With PBE0-1/3, we obtain for orthorhombic Bi2Se3 a calculated VBM–CBM gap of 2.63 eV. In the lab, Bi2Se3 (tetradymite, R-3m) shows a band gap of 0.27 eV (298 K).

With MN15-L, we obtain for hexagonal WC (P-6m2) (+2.4% uniaxial strain along [1-100], other dimensions held) a calculated VBM–CBM gap of 0.00 eV. Experiment gives unstrained WC (P-6m2) a band gap of 0 eV (a metal, no gap).

Calculations on antiperovskite La3InN (#221) (biaxially strained by +4.5% in the (001) plane, cell otherwise fixed) with AM05 yield a calculated VBM–CBM gap of 0.00 eV.

Calculations on NiAuAgSn2 (P3m1) (on the lattice of PdAuAgSn2) with optB88-vdW yield a calculated VBM–CBM gap of 0.00 eV.

With rVV10, we obtain for monoclinic C4Br2F6Te (#15) (at p = 6 GPa) a calculated VBM–CBM gap of 1.89 eV.

Calculations on triclinic K2SrZn2Se3S (#1) (P1 site ordering, fraction of unlike pairs = 41%) with DFT-r2SCAN yield a calculated VBM–CBM gap of 2.19 eV.

With rSCAN, we obtain for monoclinic LiH3NBr (#4) a calculated VBM–CBM gap of 5.00 eV.

Calculations on rhombohedral Nb4GaC2 (#166) (ε_[11-20] = +1%, uniaxial) with DFT-HSE06 yield a calculated VBM–CBM gap of 0.00 eV.

With HSE03, we obtain for tetragonal AgAlZrSe4 (#82) a calculated VBM–CBM gap of 2.22 eV.

Calculations on tetragonal FeRh4AuGa2 (#123) (biaxially strained by +3% in the (001) plane, cell otherwise fixed) with DFT (LDA) yield a calculated VBM–CBM gap of 0.00 eV.

Calculations on hexagonal ordered Ba0.5Sr0.5O (#187) (ε_[11-20] = +2%, uniaxial) with AM05 yield a calculated VBM–CBM gap of 2.63 eV.

Calculations on Sr2LuBiO6 (C2/m) (-0.8% biaxial strain in the (010) plane) with DFT-HSE06 yield a calculated VBM–CBM gap of 3.80 eV.